Calculated properties

At the r²SCAN+rVV10 level, fcc Ag(110) with a ferroelectric orthorhombic ZrO2(110) overlayer (remark: this method missed its lab check) shows a static permittivity of the film along the normal of 24.4.
At the r²SCAN+rVV10 level, P42/mnm MgF2(101) on Im-3m Fe(110) (remark: this method missed its lab check) shows a static permittivity of the film along the normal of 4.80.
According to r²SCAN+rVV10, bcc Ta(110) with a cubic MgAl2O4(110) overlayer (remark: this method missed its lab check) has a static permittivity of the film along the normal of 7.93.
According to r²SCAN+rVV10, cubic ZrN(100) with a ferroelectric orthorhombic ZrO2(100) overlayer (remark: carriers leaked into the film; this method missed its lab check) has a static permittivity of the film along the normal of 21.1.
At the r²SCAN+rVV10 level, fcc Ag(111) with a cubic BaF2(111) overlayer (remark: this method missed its lab check) shows a static permittivity of the film along the normal of 7.40.
At the r²SCAN+rVV10 level, 1L MoS2 with a monoclinic Nb2O5(100) overlayer (remark: it rests on a soft mode; this method missed its lab check) shows a static permittivity of the film along the normal of 39.5.
According to r²SCAN+rVV10, P4/nmm LaOF(101) on Fm-3m Ir(111) (remark: this method missed its lab check) has a static permittivity of the film along the normal of 13.6.
At the r²SCAN+rVV10 level, Pca21 HfO2(110) on Pm-3m RuAl(110) (remark: this method missed its lab check) shows a static permittivity of the film along the normal of 20.8.
At the r²SCAN+rVV10 level, cubic Fe(100) with a rock-salt MgO(100) overlayer (remark: this method missed its lab check) shows a static permittivity of the film along the normal of 9.77.
At the r²SCAN+rVV10 level, cubic Fe(110) with a c-BN(110) overlayer (remark: this method missed its lab check) shows a static permittivity of the film along the normal of 7.13.
At the r²SCAN+rVV10 level, fcc Pd(110) with a cubic La2O3(110) overlayer (remark: this method missed its lab check) shows a static permittivity of the film along the normal of 16.7.
According to r²SCAN+rVV10, Pnma CaZrO3(010) on Fm-3m Ag(100) (remark: it rests on a soft mode; this method missed its lab check) has a static permittivity of the film along the normal of 46.8.
According to r²SCAN+rVV10, δ-NbN(100) with an orthorhombic YF3(010) overlayer (remark: this method missed its lab check) has a static permittivity of the film along the normal of 8.95.
According to r²SCAN+rVV10, cubic FeCo(110) with an orthorhombic SrZrO3(001) overlayer (remark: it rests on a soft mode; this method missed its lab check) has a static permittivity of the film along the normal of 31.9.
According to r²SCAN+rVV10, tetragonal TiAl(101) with a monoclinic HfO2(10-1) overlayer (remark: this method missed its lab check) has a static permittivity of the film along the normal of 16.2.
At the r²SCAN+rVV10 level, hexagonal Ru(10-10) with a rhombohedral AlF3(11-20) overlayer (remark: this method missed its lab check) shows a static permittivity of the film along the normal of 4.77.